Simulation summary

formula  case  theory  remark  result
pristine Ir(111)  ordered monolayer of the phosphonic acid C12H27O3P (R-PO(OH)2 → RPO3* + H2, R = dodecyl), 2-molecule cell, 4.49 molecules/nm²  r2SCAN+rVV10 on rev-vdW-DF2 geometries  this kind of calculation missed its lab check; such changes were mostly too negative  Φ_coated − Φ_uncoated -1.73 eV
pristine Ag(111)  ordered monolayer of the carboxylic acid C8H8O2 (R-COOH → RCOO* + ½ H2, R = benzyl), 2-molecule cell, 3.97 molecules/nm²  rev-vdW-DF2  this kind of calculation missed its lab check; such changes were mostly too negative  Φ_coated − Φ_uncoated -0.12 eV
uncoated rutile-phase TiO2(110)  ordered monolayer of the phosphonic acid C10H6F17O3P (R-PO(OH)2 → RPO3H* + H*, R = 1H,1H,2H,2H-perfluorodecyl, H* on a surface anion), 2-molecule cell, 3.49 molecules/nm²  rev-vdW-DF2  this kind of calculation missed its lab check; sensitive to the slab's thickness; such changes were mostly too negative  coating-induced work function change Δφ from the vacuum level shift under flat-band conditions 0.78 eV
pristine Ni(111)  ordered monolayer of the carboxylic acid C3H6O2 (R-COOH → RCOO* + ½ H2, R = ethyl), 1-molecule cell, 3.85 molecules/nm²  optB88-vdW on rev-vdW-DF2 geometries  this kind of calculation missed its lab check; such changes were mostly too negative; noisy by about 0.05 eV  Φ_coated − Φ_uncoated -1.36 eV
pristine Au(111)  ordered monolayer of the phosphonic acid C7H9O3P (R-PO(OH)2 → RPO3H* + ½ H2, R = benzyl), 1-molecule cell, 3.43 molecules/nm²  optB88-vdW on rev-vdW-DF2 geometries  this kind of calculation missed its lab check; such changes were mostly too negative; noisy by about 0.05 eV; without the herringbone reconstruction  Φ_coated − Φ_uncoated -0.77 eV
pristine Rh(111)  ordered monolayer of the carboxylic acid C12H25NO2 (R-COOH → RCOO* + ½ H2, R = 11-aminoundecyl), 1-molecule cell, 4.02 molecules/nm²  optB88-vdW on rev-vdW-DF2 geometries  this kind of calculation missed its lab check; such changes were mostly too negative; noisy by about 0.05 eV  Φ_coated − Φ_uncoated -1.22 eV